First-principles data

* ordered HfSe1.25Te0.75 (space group Cm), P atom occupying a Se lattice site (site 3 of 5), 10% P: optB88-vdW density of states within about 0.4 eV of the Fermi level 0.201 states/eV per atom
* MoTaS3Se (space group P3m1), As atom occupying a S lattice site (site 3 of 3), 16.7% As: RPBE (remark: doubtful: the average over energy may be far from the value at the Fermi level itself, and can even change the other way) density of states within about 0.4 eV of the Fermi level 0.384 states/eV per atom
* molybdomenite (lead selenite), (001) surface, 12.8 Å film: PET-OMAD-S (machine-learned potential) surface energy 0.16 J/m²
* ordered Al0.25Ga0.75N (space group Cm): r2SCAN meta-GGA volume 11.2 Å³ per atom
* copper, (001) surface, 5.4 Å film: DFT (PBEsol) work function 4.77 eV; vs experiment: work function = 4.6 eV (single crystal, (001) face)
* Ga9In2AlSe12 (space group P31m): DFT-LDA (remark: doubtful: it includes the strain energy of another functional's geometry) formation energy -0.53 eV per atom
* AlGa2N3 (space group P3m1), (11-20) surface, 7.9 Å film: MACE-MPA-0 (machine-learned potential) surface energy 1.73 J/m²
* ordered Zr0.75Ti0.25PtSi (space group Pm), neutral missing Zr atom (next to 6 Pt, 5 Si and 4 Zr), 24-atom cell: r2SCAN meta-GGA density of states within about 0.4 eV of the Fermi level 0.469 states/eV per atom
* Al8Cu3PtNiCo3 (space group Pmm2): SCAN magnetic moment 0.13 μB per atom
* AgPt (space group P-6m2): DFT (PBE) volume 16.5 Å³ per atom
* ordered Si0.5Ge0.5 (space group P-3m1), B atom occupying a Si lattice site (next to 4 Si), under -1.2% of biaxial strain in the (0001) plane, 1 in 16: PET-MAD-S 1.6 (machine-learned potential) substitution energy 0.69 eV
* CoRuSi2 (space group P2_1), (100) surface, 9.2 Å film: DFT (PBE) computed band gap 0.00 eV
* MgS2 (space group R-3m): DFT-LDA computed smallest direct gap 0.905 eV
* TiGeSi (space group P2/c): DFT (PBEsol) lattice constant a 4.873 Å, lattice constant b 8.367 Å, lattice constant c 4.956 Å, density 5.606 g/cm³, mean distance to the nearest neighbour 2.566 Å, β of the conventional cell 119.4 °
* VNbN2 (space group Pmm2), Sb atom occupying a Nb lattice site, 25% Sb: WC (remark: doubtful: the average over energy may be far from the value at the Fermi level itself, and can even change the other way) density of states within about 0.4 eV of the Fermi level 0.230 states/eV per atom
* Si2Ge3C3 (space group R3m): SCAN formation energy 0.47 eV per atom
* Si4Ge3C (space group P-43m), Pb atom occupying a Ge lattice site, 1 in 12: GFN1-xTB (tight binding) density of states within about 0.4 eV of the Fermi level 0.209 states/eV per atom
* PdPtTe4 (space group C2/m): DFT (PBEsol) density of states within about 0.4 eV of the Fermi level 0.442 states/eV per atom, Drude plasma energy (mean over directions) 4.550 eV, resistivity times mean free path, ρλ (mean over directions) 17.10 10⁻¹⁶ Ω m²
* silver carbonate (space group P2_1/m): HSE06@PBE computed band gap 1.78 eV; vs experiment: band gap = 2.5 eV (monoclinic)
* AlGa4InP6 (space group P3m1), Fe atom occupying a Ga lattice site (site 1 of 4), 1 in 12: optB88-vdW (remark: doubtful: the moment doesn't fit the electron count, so bands are partly filled on this k-mesh) net spin moment of the cell 4.058 μB, largest spin moment on one atom 3.230 μB
* cerium trialuminide (space group Pm-3m), (111) surface, 14.9 Å film: PET-OMat-S (machine-learned potential) surface energy 0.96 J/m²
* LiNaGeTeO6 (space group R3), vanadium atom occupying a Ge lattice site, 1 in 4: r2SCAN meta-GGA net spin moment of the cell 0.999 μB, largest spin moment on one atom 0.960 μB
* NbNiSi (space group F-43m), (110) surface, 7.9 Å film: DFT (PBEsol) work function 4.77 eV
* ordered Zr0.5Hf0.25Ti0.25GeSi (space group C2): r2SCAN meta-GGA volume 16.6 Å³ per atom